Simulation summary

crystal	symmetry	experiment	functional	formation energy [eV per atom]
β-Pt3Nb	-	-	HSEsol	-0.81
cubic strontium fluoride	-	formation enthalpy -1215 kJ/mol, or -4.198 eV/atom (298 K)	PBE	-3.93
luberoite (Pt5Se4)	-	formation enthalpy -241.67 kJ/mol, or -0.27831 eV/atom	BEEF-vdW, with its ensemble's spread	-0.27
SnBaS2	P21/c	-	r2SCAN0	-1.55
cotunnite-type barium hydride	-	formation enthalpy -179 kJ/mol (298 K)	PBEsol	-0.56
CsCl-type ammonium chloride	P-43m	NH4Cl (solid, Pm-3m): formation enthalpy -314 kJ/mol (298 K)	r2SCAN+D4	-0.69
AgCs2F4	Cmce	-	r2SCAN	-2.32
Sn2Ga2S5	Pna21	-	SCAN	-0.66
1T-platinum disulfide	P-3m1	formation enthalpy -110.1 kJ/mol (298 K)	MS2	-0.35
AlTi2N	P63/mmc	-	OFR2	-1.29
cubic nickel oxide	-	formation enthalpy -239.7 kJ/mol (298.15 K)	revTPSS	-0.73
Ba2BiFeS5	Pnma	-	revPBE	-1.16
SnVFe2	Fm-3m	-	MACE-MPA-0 (a learned potential that was trained on PBE), at its own relaxed structure and not DFT's	-0.01
CdCl2-type CoCl2	R-3m	formation enthalpy -313 kJ/mol (CdCl2 type)	r2SCAN	-1.02
TaTl3S4	I-43m	-	HSEsol	-0.71
Mo4Y2O15	P21/c	-	PBE	-2.46
EuO	Fm-3m	formation enthalpy -587.4 kJ/mol (rock-salt, 298 K)	optB88-vdW	-3.10
γ-silver iodide	-	formation enthalpy -14.91 kcal/mol, or -0.3233 eV/atom (zinc blende (γ))	HSE06, corrected for spin-orbit coupling	-0.41
NbInSr2O6	P21/c	-	r2SCAN+rVV10	-2.96
tetragonal potassium borohydride	-	KBH4 (Fm-3m): formation enthalpy -227.4 kJ/mol (298 K)	LDA	-0.48
sulvanite copper niobium sulfide	P-43m	-	B3LYP	-0.81
neodymium scandate	Pnma	-	PBE+D3	-3.55
Mg2Ca	P63/mmc	formation enthalpy -9.7 kcal/mol, or -0.14 eV/atom (298 K)	HSE06	-0.13
Mn7SiO12	I41/acd	formation enthalpy -4260 kJ/mol (braunite, 298.15 K)	optB88-vdW	-2.04